r2SCAN+rVV10 run on TiRu(100) deposited on KCl(100) (remark: this method failed a lab check: work of separation) finished: interfacial work of separation = 0.593 J m-2
r2SCAN+rVV10 run on Pm-3n Mo3Si(100) on Fm-3m Cu(110), fit 4 finished: interfacial work of separation = 4.02 J m-2, closest atomic contact across the interface = 2.33 Å, contact potential Vc = -0.443 eV
r2SCAN+rVV10 run on Ta2O5(100) deposited on Ba3V2O8(0001) finished: interfacial work of separation = 0.734 J m-2, closest atomic contact across the interface = 2.01 Å, potential step due to the interface dipole = 2.51 eV
r2SCAN+rVV10 run on TaO2(101) deposited on hexagonal CuAlO2(11-20), coincidence cell 2 (remark: this method failed a lab check: work of separation) finished: interfacial work of separation = 1.67 J m-2